r2SCAN gives C3KMnN3 in P21/c, No. 14 a bulk modulus B of 26 GPa.
r2SCAN predicts that CsAu3Ga2 in Pnma has an optical absorption per unit volume of a small spherical particle in water between 400 and 700 nm of 20 μm²/μm³ and an optical absorption per unit volume of a small spherical particle in water between 700 and 1350 nm of 5.5 μm²/μm³.
HSE06 gives C6H6LaNO8S in P-1 a calculated VBM–CBM gap of 4.11 eV.
r2SCAN gives NOPu2 in R-3m, No. 166 a Pu–N nearest-neighbor distance of 2.47 Å and a Pu–O nearest-neighbor distance of 2.49 Å.
r2SCAN gives Ru3ScZr2 in P4/mmm, No. 123 a Zr–Ru nearest-neighbor distance of 2.77 Å and a Sc–Ru nearest-neighbor distance of 2.82 Å.
r2SCAN predicts that Bi2O6SnSr in R3, No. 146 has a ΔEf of -1.80 eV per atom.
r2SCAN predicts that KLiS in P4/nmm has a shear modulus μ of 19.1 GPa, a Young's modulus of 47.4 GPa, a Poisson coefficient of 0.24, a density of 2.01 g/cm3, a bulk modulus of 30.6 GPa and a universal anisotropy of 0.40.
r2SCAN predicts that FSSr in C2/m, No. 12 has an electron DOS mass mde of 5.6 mₑ, a conduction-band effective DOS at room temperature of 3.3e+20 cm^-3, a ΔE to next CB of 1.74 eV, an effective hole mass of 3.1 mₑ, an effective hole mass for density of states calculations of 5.1 mₑ and an effective density of states in the valence band at room temperature of 2.9e+20 cm^-3.
r2SCAN shifted to the HSE06 gap predicts that HoO4PrRb2 in P2/m, No. 10 has a RI (λ = 589 nm, ⊥ ab plane) of 1.82, a refractive index for 589 nm light polarised parallel to the b-axis of 1.90 and an index of refraction for a-polarized light (589 nm) of 1.91.
r2SCAN predicts that IrNi3V in Cm, No. 8 has an elastic stiffness constant C11 of 391 GPa, an elastic stiffness constant C12 of 220 GPa, an elastic stiffness constant C13 of 154 GPa, an elastic stiffness constant C22 of 331 GPa, an elastic stiffness constant C23 of 195 GPa and an elastic stiffness constant C33 of 372 GPa.
HSE06 gives As4Ce2PuSr in P2/m, No. 10 a calculated VBM–CBM gap of 0.00 eV.
r2SCAN+rVV10 predicts that Ba6Nb5S17 in P1, No. 1 has an electron DOS mass mde of 3.2 mₑ, a conduction-band effective DOS at room temperature of 1.4e+20 cm^-3, a CB1–CB2 separation within the CBM spin channel of 0.03 eV, an effective hole mass of 1.9 mₑ, an effective hole mass for density of states calculations of 2.6 mₑ and an effective density of states in the valence band at room temperature of 1.1e+20 cm^-3.
r2SCAN predicts that KV2IO8 in C2/m has an energy above the convex hull of 78 meV per atom, an E_coh of 4.64 eV per atom, a density of 3.30 g/cm3 and a heat of formation with spin-orbit effects included of -1.785 eV per atom.
r2SCAN predicts that Li2SrNbF8 in I-4 has an electron eff. mass (ab plane) of 5.8 mₑ.
r2SCAN predicts that Ag3PdCl6F2 in C2/m has a volume of 21.2 Å³/atom.
r2SCAN predicts that Rh2TaZn in I4/mmm, No. 139 has a number of 5d electrons per tantalum atom in filled states of 3.9, an EF-referenced center of mass of the occupied Ta 5d partial DOS of -3.40 eV, a number of 4d electrons per rhodium atom in filled states of 8.4, an EF-referenced center of mass of the occupied Rh 4d partial DOS of -3.20 eV, a number of 3d electrons per zinc atom in filled states of 9.9 and an EF-referenced center of mass of the occupied Zn 3d partial DOS of -7.48 eV.
r2SCAN gives HfMoV2 in Immm, No. 71 a calculated VBM–CBM gap of 0.00 eV.
r2SCAN+rVV10 gives CeCuRbSe3 in Cmcm, No. 63 an average Bader charge of Rb of 0.81 e, an average Bader charge of Ce of 1.82 e, an average Bader charge of Cu of 0.35 e and an average Bader charge of Se of -0.99 e.
r2SCAN+rVV10 predicts that AgCuInGaTe4 in I-4 has an electron eff. mass (ab plane) of 0.078 mₑ and a c-axis electron effective mass of 0.077 mₑ.
r2SCAN predicts that B2MoTa in Amm2, No. 38 has a nearest-neighbour spacing d(B–B) of 1.86 Å, a Mo–B nearest-neighbor distance of 2.36 Å and a Ta–B nearest-neighbor distance of 2.36 Å.
r2SCAN gives CsPdF3 in Pm-3m a net spin moment of 0.00 Bohr magnetons per atom.
r2SCAN gives BiCu2InSe4 in I-42m, No. 121 a r²SCAN energy gap without spin-orbit interaction of 0.84 eV.
r2SCAN gives MgAgAu2 in I4/mmm a Drude plasma frequency of 8.74 eV, a root mean square (RMS) electron velocity on the Fermi surface of 13.8 ×10⁵ m/s, an electrical resistivity times electron MFP of 9.01 ×10⁻¹⁶ Ω m², a ħω_p,min of 8.41 eV, a maximum plasma frequency of 8.90 eV and a product of bulk resistivity and mean free path (ρ0λ) along the optimal axis of 8.86 ×10⁻¹⁶ Ω m².
r2SCAN predicts that MgNa3Pu2S6 in C2/m, No. 12 has a Mg–S nearest-neighbor distance of 2.67 Å, a Pu–S nearest-neighbor distance of 2.74 Å and a Na–S nearest-neighbor distance of 2.89 Å.